[rev-vdW-DF2] Pd4Se3S5 (No. 156) (remark: doubtful: it includes the strain energy of another functional's geometry): energy relative to the composition-weighted average of PdSe2 and PdS2 in their P-3m1 forms = 5.288 meV/atom
[HSE03] Pd4SeS7 (No. 156) (remark: doubtful: it includes the strain energy of another functional's geometry): energy relative to the composition-weighted average of PdSe2 and PdS2 in their P-3m1 forms = 2.796 meV/atom